First-principles data

compound	space group	case	expt.	functional	remark	result
orthorhombic TaMo3S8	Imm2	Sb_S (site 1 of 4), dopant: Sb, 6.25%	-	PBE+D3(BJ)	-	lattice parameter a 3.204 Å; b 23.95 Å; cell parameter along the c axis 5.559 Å; ⟨d_NN⟩ (dopant site, 3-fold coordination) 2.761 Å; volume change per atom 1.133 %
alpha-Ga2O3	R-3c	-	a = 4.982, c = 13.433 Å (α (corundum)), density 6.44 g/cm³ (corundum, calculated from unit cell)	DFT (PBE)	-	lattice parameter a 5.063 Å; cell parameter along the c axis 13.63 Å; ρ 6.172 g/cm3; average nearest-neighbor distance 1.954 Å; separation of the closest pair of atoms 1.954 Å
ZrSn2S6	C2/m	-	-	rev-vdW-DF2	-	calculated minimum vertical band gap 0.792 eV
monoclinic WMoTe4	Cm	2D slab, 2-layer stack	-	vdW-DF2	doubtful	ionisation energy 5.03 eV